With r2SCAN meta-GGA, we obtain for LiScP8 (P-1) a density of 2.53 g/cm^3, a signed distance to the hull of all other phases (positive above) of 49 meV/atom and a cohesive energy of 3.72 eV per atom. Calculations on Ac4NiMn3O12 (I4_1/a) with r2SCAN+U yield a density of 8.88 g/cm^3, a signed distance to the hull of all other phases (positive above) of 0 meV/atom and a N(EF) of 0.04 per eV per atom. With r2SCAN+rVV10, we obtain for Sn2Sb2O5 (P2/m) a density of 6.61 g/cm^3, a signed distance to the hull of all other phases (positive above) of 156 meV/atom, a cohesive energy of 4.39 eV per atom and a N(EF) of 0.11 per eV per atom. Calculations on Mo5Si2 (C2) with r2SCAN meta-GGA yield a density of 8.76 g/cm^3, a signed distance to the hull of all other phases (positive above) of 46 meV/atom, a cohesive energy of 5.66 eV per atom and a N(EF) of 0.44 per eV per atom.